Simulation summary

* PtAuO2 [P2/m, monoclinic]: GGA-PBEsol ρ 12.60 g/cc, average nearest-neighbour interatomic distance 2.078 Å, unit-cell edge length b 3.087 Å, unit-cell edge length c 6.171 Å, lattice angle β of the conventional cell 101.5 deg, average of the 2 shortest interatomic distances from the Au site 2.346 Å